Relaxed structures from a DFT study of the etch step (*Si)(*SiF)SiF2 + F(g) → (*SiF)SiF3 + *Si• (F• breaking the Si-Si back bond; once the site has reacted with 1 F2) on Si(110), with one F on each top Si atom

They can include metastable forms, forms that only their symmetry keeps from distorting, and reference structures, such as a clean host or a free molecule. Many lattices were held, and may come from another functional. Learned potentials proposed many of the starting structures, and made any amorphous part.

A slab (15 F, 12 H and 60 Si atoms, net moment 1 μB), relaxed in r2SCAN+rVV10 with the first 24 atoms held:
87
Lattice="11.531 0 0 0 10.8715 0 0 0 25" pbc="T T F"
H 0 0.874 6
H 3.844 0.874 6
H 7.687 0.874 6
H 1.922 3.203 6
H 5.766 3.203 6
H 9.609 3.203 6
H 0 6.309 6
H 3.844 6.309 6
H 7.687 6.309 6
H 1.922 8.639 6
H 5.766 8.639 6
H 9.609 8.639 6
Si 0 0 7.214
Si 3.844 0 7.214
Si 7.687 0 7.214
Si 1.922 4.077 7.214
Si 5.766 4.077 7.214
Si 9.609 4.077 7.214
Si 0 5.436 7.214
Si 3.844 5.436 7.214
Si 7.687 5.436 7.214
Si 1.922 9.513 7.214
Si 5.766 9.513 7.214
Si 9.609 9.513 7.214
Si 0.013 1.364 9.117
Si 3.842 1.357 9.133
Si 7.685 1.362 9.13
Si 1.929 2.724 9.122
Si 5.764 2.721 9.128
Si 9.612 2.714 9.127
Si 3.841 6.789 9.145
Si 7.68 6.801 9.113
Si 11.53 6.791 9.125
Si 1.919 8.148 9.139
Si 9.609 8.147 9.118
Si 5.757 8.153 9.122
Si 1.925 4.091 11.033
Si 9.598 4.093 11.032
Si 7.683 5.444 11.023
Si 11.53 5.438 11.047
Si 5.755 9.519 11.032
Si 9.627 9.532 11.011
Si 0.016 10.866 11.02
Si 3.823 10.853 11.042
Si 7.688 10.86 11.038
Si 5.763 4.077 11.054
Si 3.848 5.438 11.083
Si 1.921 9.476 11.086
Si 11.497 1.398 12.893
Si 5.732 2.622 12.874
Si 1.908 2.718 12.927
Si 9.565 2.725 12.938
Si 7.74 6.88 12.874
Si 5.772 8.166 12.948
Si 9.66 8.211 12.939
Si 3.806 1.324 12.969
Si 7.665 1.325 12.974
Si 3.89 6.749 13.047
Si 0.013 6.787 12.974
Si 1.949 8.138 13.055
Si 11.483 0.092 14.816
Si 7.848 5.601 14.806
Si 1.883 4.042 14.852
Si 9.586 4.053 14.875
F 6.432 4.832 14.886
Si 11.499 5.393 14.877
Si 5.73 9.491 14.885
Si 1.838 9.601 14.94
Si 9.615 9.564 14.877
Si 3.817 10.847 14.911
Si 7.649 10.842 14.913
Si 3.565 5.652 15.143
F 2.855 6.872 15.938
F 11.461 1.052 16.103
F 1.906 3.048 16.116
F 7.909 6.581 16.05
F 5.68 8.468 16.129
F 3.862 0.907 16.213
F 7.619 0.942 16.189
F 9.505 3.128 16.179
F 11.488 6.324 16.183
F 9.723 8.631 16.176
F 1.624 8.955 16.389
F 5.231 3.201 16.566
Si 4.752 4.663 16.908
F 5.96 5.446 17.54
F 3.644 4.56 18.025

A slab (15 F, 12 H and 60 Si atoms, net moment 1 μB), relaxed in r2SCAN+rVV10 with the first 24 atoms held:
87
Lattice="11.531 0 0 0 10.8715 0 0 0 25" pbc="T T F"
H 0 0.874 6
H 3.844 0.874 6
H 7.687 0.874 6
H 1.922 3.203 6
H 5.766 3.203 6
H 9.609 3.203 6
H 0 6.31 6
H 3.844 6.31 6
H 7.687 6.31 6
H 1.922 8.639 6
H 5.766 8.639 6
H 9.609 8.639 6
Si 0 0 7.214
Si 3.844 0 7.214
Si 7.687 0 7.214
Si 1.922 4.077 7.214
Si 5.766 4.077 7.214
Si 9.609 4.077 7.214
Si 0 5.436 7.214
Si 3.844 5.436 7.214
Si 7.687 5.436 7.214
Si 1.922 9.513 7.214
Si 5.766 9.513 7.214
Si 9.609 9.513 7.214
Si 0.013 1.364 9.117
Si 3.843 1.358 9.132
Si 7.686 1.361 9.13
Si 1.929 2.725 9.123
Si 5.764 2.72 9.128
Si 9.613 2.714 9.126
Si -0.001 6.792 9.126
Si 3.842 6.789 9.145
Si 7.68 6.801 9.112
Si 1.921 8.149 9.14
Si 9.609 8.148 9.12
Si 5.758 8.153 9.122
Si 1.925 4.09 11.034
Si 9.598 4.092 11.031
Si 7.683 5.443 11.019
Si 11.529 5.438 11.047
Si 5.756 9.517 11.033
Si 9.626 9.531 11.016
Si 0.016 10.866 11.019
Si 3.826 10.854 11.043
Si 7.687 10.86 11.04
Si 5.762 4.076 11.054
Si 3.848 5.437 11.083
Si 1.922 9.479 11.086
Si 11.497 1.399 12.89
Si 5.733 2.625 12.878
Si 1.908 2.717 12.928
Si 9.564 2.724 12.936
Si 7.737 6.875 12.871
Si 5.771 8.165 12.949
Si 9.656 8.208 12.944
Si 3.808 1.324 12.973
Si 7.663 1.324 12.977
Si 3.89 6.75 13.044
Si 0.011 6.786 12.975
Si 1.947 8.137 13.051
Si 11.482 0.094 14.812
Si 7.851 5.598 14.802
Si 1.884 4.042 14.853
Si 9.588 4.05 14.873
F 6.435 4.831 14.897
Si 11.499 5.391 14.878
Si 5.729 9.488 14.889
Si 1.833 9.598 14.934
Si 9.615 9.564 14.881
Si 3.814 10.843 14.914
Si 7.647 10.84 14.918
Si 3.563 5.654 15.14
F 2.847 6.873 15.932
F 7.923 6.587 16.039
F 11.465 1.05 16.102
F 1.906 3.051 16.119
F 5.677 8.461 16.13
F 3.852 0.901 16.218
F 7.617 0.94 16.194
F 9.504 3.125 16.177
F 11.483 6.32 16.185
F 9.729 8.64 16.185
F 1.611 8.947 16.38
F 5.221 3.21 16.578
Si 4.751 4.677 16.91
F 5.967 5.459 17.528
F 3.647 4.591 18.032

A slab (15 F, 12 H and 60 Si atoms, net moment 1 μB), relaxed in r2SCAN+rVV10 with the first 24 atoms held:
87
Lattice="11.531 0 0 0 10.8715 0 0 0 25" pbc="T T F"
H 0 0.874 6
H 3.844 0.874 6
H 7.687 0.874 6
H 1.922 3.203 6
H 5.766 3.203 6
H 9.609 3.203 6
H 0 6.309 6
H 3.844 6.309 6
H 7.687 6.309 6
H 1.922 8.639 6
H 5.766 8.639 6
H 9.609 8.639 6
Si 0 0 7.214
Si 3.844 0 7.214
Si 7.687 0 7.214
Si 1.922 4.077 7.214
Si 5.766 4.077 7.214
Si 9.609 4.077 7.214
Si 0 5.436 7.214
Si 3.844 5.436 7.214
Si 7.687 5.436 7.214
Si 1.922 9.513 7.214
Si 5.766 9.513 7.214
Si 9.609 9.513 7.214
Si 0.013 1.364 9.117
Si 3.843 1.358 9.132
Si 7.686 1.361 9.13
Si 1.929 2.724 9.122
Si 5.765 2.721 9.127
Si 9.613 2.714 9.126
Si 0 6.792 9.125
Si 3.842 6.789 9.144
Si 7.681 6.801 9.112
Si 1.921 8.149 9.139
Si 9.61 8.148 9.12
Si 5.758 8.153 9.121
Si 1.926 4.091 11.033
Si 9.599 4.093 11.03
Si -0.001 5.439 11.047
Si 7.684 5.444 11.019
Si 5.756 9.518 11.032
Si 9.626 9.53 11.016
Si 0.016 10.865 11.019
Si 3.826 10.854 11.042
Si 7.688 10.859 11.038
Si 5.764 4.077 11.051
Si 3.849 5.438 11.082
Si 1.922 9.478 11.086
Si 11.499 1.399 12.889
Si 5.737 2.623 12.872
Si 1.909 2.718 12.926
Si 9.566 2.724 12.934
Si 7.736 6.874 12.872
Si 5.772 8.167 12.949
Si 9.656 8.208 12.945
Si 3.81 1.326 12.97
Si 7.667 1.323 12.975
Si 0.012 6.786 12.975
Si 3.891 6.751 13.044
Si 1.948 8.137 13.052
Si 11.484 0.094 14.811
Si 7.849 5.595 14.804
Si 1.884 4.041 14.852
Si 9.587 4.048 14.872
F 6.435 4.826 14.904
Si 11.499 5.39 14.877
Si 5.729 9.491 14.887
Si 1.837 9.601 14.933
Si 9.616 9.565 14.881
Si 3.816 10.849 14.911
Si 7.648 10.842 14.918
Si 3.56 5.656 15.138
F 2.836 6.874 15.924
F 7.923 6.585 16.04
F 11.467 1.052 16.1
F 1.909 3.051 16.118
F 5.675 8.463 16.127
F 3.855 0.909 16.213
F 7.615 0.946 16.191
F 9.504 3.123 16.176
F 11.482 6.32 16.183
F 9.731 8.64 16.184
F 1.619 8.955 16.382
F 5.219 3.229 16.614
Si 4.741 4.699 16.922
F 5.95 5.498 17.532
F 3.631 4.624 18.04

A slab (15 F, 12 H and 60 Si atoms, net moment 1 μB), relaxed in r2SCAN+rVV10 with the first 24 atoms held:
87
Lattice="11.531 0 0 0 10.8715 0 0 0 25" pbc="T T F"
H 0 0.874 6
H 3.844 0.874 6
H 7.687 0.874 6
H 1.922 3.203 6
H 5.766 3.203 6
H 9.609 3.203 6
H 0 6.309 6
H 3.844 6.309 6
H 7.687 6.309 6
H 1.922 8.639 6
H 5.766 8.639 6
H 9.609 8.639 6
Si 0 0 7.214
Si 3.844 0 7.214
Si 7.687 0 7.214
Si 1.922 4.077 7.214
Si 5.766 4.077 7.214
Si 9.609 4.077 7.214
Si 0 5.436 7.214
Si 3.844 5.436 7.214
Si 7.687 5.436 7.214
Si 1.922 9.513 7.214
Si 5.766 9.513 7.214
Si 9.609 9.513 7.214
Si 0.013 1.366 9.119
Si 3.843 1.36 9.126
Si 7.685 1.365 9.128
Si 1.929 2.727 9.124
Si 5.764 2.726 9.127
Si 9.614 2.719 9.13
Si 0 6.789 9.125
Si 3.84 6.786 9.149
Si 7.681 6.798 9.116
Si 1.918 8.145 9.14
Si 5.758 8.15 9.121
Si 9.611 8.143 9.113
Si 1.924 4.092 11.038
Si 9.603 4.099 11.038
Si 7.685 5.451 11.035
Si 5.756 9.515 11.028
Si 9.629 9.529 11.001
Si 3.82 10.842 11.022
Si 0.017 10.865 11.021
Si 7.69 10.854 11.03
Si 5.764 4.083 11.05
Si 0.004 5.447 11.055
Si 3.847 5.442 11.097
Si 1.918 9.471 11.088
Si 5.728 2.591 12.83
Si 3.796 1.321 12.931
Si 11.491 1.382 12.906
Si 1.899 2.713 12.927
Si 9.566 2.721 12.936
Si 7.747 6.892 12.891
Si 9.669 8.213 12.928
Si 7.669 1.321 12.957
Si 0.027 6.798 12.987
Si 5.774 8.173 12.953
Si 3.893 6.757 13.065
Si 1.961 8.16 13.079
F 6.352 4.726 14.59
Si 11.471 0.077 14.842
Si 7.752 5.515 14.762
Si 3.84 0.029 14.895
Si 1.886 4.022 14.866
Si 9.568 4.049 14.875
Si 11.493 5.389 14.881
Si 5.731 9.517 14.877
Si 9.6 9.545 14.869
Si 7.655 10.853 14.902
Si 1.864 9.64 14.97
Si 3.558 5.656 15.167
F 2.736 6.847 15.908
F 3.958 1.043 16.137
F 11.421 1.041 16.124
F 1.865 3.012 16.114
F 7.59 6.335 16.112
F 5.669 8.51 16.132
F 9.629 8.548 16.128
F 7.63 0.958 16.175
F 9.507 3.132 16.184
F 11.464 6.307 16.196
F 1.689 9.002 16.428
F 5.814 3.853 16.987
Si 4.739 5 17.101
F 5.389 6.222 17.84
F 3.57 4.462 18.012
